Calculated properties

When Sb_P in zincblende AlP (charge-neutral) is calculated with HSE06 (partly with r2SCAN force constants) + T-matrix (remark: not checked against measurements), the minimum resonant phonon-scattering frequency, sharp or broad, from the phase shifts δ(ω) is 2.6 THz.